* monoclinic Pd8Ga2Te (space group C2/m): r2SCAN bulk modulus 134 GPa
* trigonal SnS (space group P3m1): r2SCAN+rVV10 energy separation between the two highest valence bands 1.97 eV
* monoclinic Sb4O5Cl2 (space group P2_1/c): r2SCAN+rVV10 hole density-of-states effective mass 0.60 mₑ, effective DOS N_v (T = 300 K) 1.2e+19 per cm³, energy separation between the two highest valence bands 0.46 eV
* titanite-type CaSi2O5 (space group C2/c): r2SCAN electron density-of-states effective mass 0.47 mₑ, conduction band effective density of states N_c at 300 K 8.1e+18 per cm³, energy difference between the first and second conduction bands 1.58 eV, m_h* 3.0 mₑ, hole density-of-states effective mass 6.3 mₑ, effective DOS N_v (T = 300 K) 3.9e+20 per cm³